When SrPmAgS3 (space group P21/m, #11) is calculated with r2SCAN (remark: 4f levels left out), the E_above_hull is 12 meV per atom and the density ρ is 4.87 g cm⁻³.

We ran r²SCAN shifted to the HSE06 gap on ordered Na2.5Li1.5TiS4 (space group C2/c, #15) and found that its direct absorption onset at α = 1 μm⁻¹ is 3.48 eV, its calculated energy difference ΔE (absorption onset minus band gap) is 0.11 eV, its direct absorption onset at α = 10 μm⁻¹ is 3.68 eV, its direct absorption coefficient at 589 nm is 0.00 per μm and its photovoltaic efficiency limit of a 0.5 μm film from direct optical transitions is 1.3 %.

We ran r²SCAN+rVV10 on Na2TlCeSe4 (space group P2/m) and found that its Fermi-level density of states g(EF) in the presence of SOC is 0.72 per eV per atom.

We ran r²SCAN+rVV10 on AsTe3 (space group R-3m, #166) and found that its imaginary part of the dielectric constant due to interband transitions at 0.5 eV is 108, its imaginary part of the dielectric constant due to interband transitions at 0.75 eV is 52, its imaginary part of the dielectric constant due to interband transitions at 1 eV is 21, its imaginary part of the dielectric constant due to interband transitions at 1.25 eV is 10, its imaginary part of the dielectric constant due to interband transitions at 1.5 eV is 5.8 and its imaginary part of the dielectric constant due to interband transitions at 2 eV is 2.8.